Simulation summary

Ti<sub>4</sub>NiBi<sub>2</sub> (I4/mcm) was studied in r2SCAN, where its density of states within about 0.4 eV of the Fermi level equals 0.990 states/eV per atom. Within r2SCAN, the Ta<sub>Ti</sub> defect (14-fold site) in Ti<sub>3</sub>NbMn<sub>4</sub> (Pmmm) (1 in every 12 substituted) is found to have a density of states within about 0.4 eV of the Fermi level of 0.975 states/eV per atom. Neutral Au on the Hf site (Au_Hf) in cubic AuHf₃N (Pm-3m) (cell size N_atoms = 40) was studied in PBEsol, where its density of states within about 0.4 eV of the Fermi level equals 0.555 states/eV per atom. Sr<sub>2</sub>PdSn<sub>3</sub> (Fmmm) was studied in N12, where its density of states within about 0.4 eV of the Fermi level equals 0.461 states/eV per atom. Pd<sub>3</sub>Ag<sub>2</sub>Al (C2/m) was studied in HSE06, where its density of states within about 0.4 eV of the Fermi level equals 0.213 states/eV per atom. The F<sub>C</sub> defect in tetragonal YC<sub>2</sub> (1 in every 16 substituted) was studied in WC, where its density of states within about 0.4 eV of the Fermi level equals 0.245 states/eV per atom. Hf2Co2Zn (Immm) was studied in r²SCAN-L, where its density of states within about 0.4 eV of the Fermi level equals 0.832 states/eV per atom. Ca<sub>2</sub>Cu<sub>4</sub>PtGe<sub>3</sub> (C222) was studied in PBEsol, where its density of states within about 0.4 eV of the Fermi level equals 0.396 states/eV per atom. Within r2SCAN, Sn substituting for Ti (site 3 of 3) in Ti2Se3 (R-3) (25% Sn) (remark: doubtful: the average over energy may be far from the value at the Fermi level itself, and can even change the other way) is found to have a density of states within about 0.4 eV of the Fermi level of 0.598 states/eV per atom. TiVAl<sub>2</sub> (P4/mmm) was studied in rMS-RPBEl, where its density of states within about 0.4 eV of the Fermi level equals 0.716 states/eV per atom. A neutral O interstitial in BaYCu2Ge2 (P-3m1) (24-atom cell) was studied in optB88-vdW, where its density of states within about 0.4 eV of the Fermi level equals 0.379 states/eV per atom. The Ti<sub>Hf</sub> defect (10-fold site) in Hf<sub>3</sub>Te<sub>2</sub> (I4/mmm) (16.7% Ti-doped) was studied in r²SCAN+rVV10, where its density of states within about 0.4 eV of the Fermi level equals 0.576 states/eV per atom. Within PBEsol, Mg3Sc9O2 (P-3m1) is found to have a density of states within about 0.4 eV of the Fermi level of 1.003 states/eV per atom. TiPtSe3Te (P3m1) was studied in MS-B86bl, where its density of states within about 0.4 eV of the Fermi level equals 0.416 states/eV per atom. Within HSE06, the Ag<sub>Mg</sub> defect (10-fold site) in BaMg<sub>9</sub>Al<sub>3</sub> (C2/m) (1 in every 36 substituted) (remark: doubtful) is found to have a density of states within about 0.4 eV of the Fermi level of 0.359 states/eV per atom. Neutral Ti on the Mo site (Ti_Mo) in orthorhombic Mo₂TiWS₈ (Imm2) (cell size N_atoms = 24) was studied in HSE06+D3(BJ), where its density of states within about 0.4 eV of the Fermi level equals 0.345 states/eV per atom. The Ru<sub>Ir</sub> defect in IrGe<sub>4</sub> (P3<sub>1</sub>21) (1 in every 6 substituted) was studied in r2SCAN, where its density of states within about 0.4 eV of the Fermi level equals 0.233 states/eV per atom. The Ti<sub>Zr</sub> defect in Zr<sub>2</sub>Rh<sub>2</sub>Au (P4/mbm) (1 in every 12 substituted) was studied in r2SCAN, where its density of states within about 0.4 eV of the Fermi level equals 0.645 states/eV per atom. The Pd<sub>Pt</sub> defect (site 1 of 4) in Ca<sub>2</sub>Pt<sub>7</sub>ZnP<sub>3</sub> (I-4m2) (1 in every 14 substituted) was studied in r²SCAN+SOC, where its density of states within about 0.4 eV of the Fermi level equals 0.308 states/eV per atom. Pt<sub>6</sub>AgIn (P4/mmm) was studied in HSE06, where its density of states within about 0.4 eV of the Fermi level equals 0.656 states/eV per atom. Sc substituting for Hf in HfRu3C (Pm-3m) (1 in 8) was studied in PBEsol, where its density of states within about 0.4 eV of the Fermi level equals 0.330 states/eV per atom. The Zn<sub>Ni</sub> defect in AuNiBi (F-43m) (1 in every 8 substituted) was studied in r2SCAN (remark: doubtful), where its density of states within about 0.4 eV of the Fermi level equals 0.477 states/eV per atom. The Zr<sub>Y</sub> defect in CsCl-type YIn (1 in every 16 substituted) was studied in r2SCAN, where its density of states within about 0.4 eV of the Fermi level equals 0.579 states/eV per atom. Within HSE12s, LaGa<sub>3</sub> (P6<sub>3</sub>/mmc) is found to have a density of states within about 0.4 eV of the Fermi level of 0.248 states/eV per atom.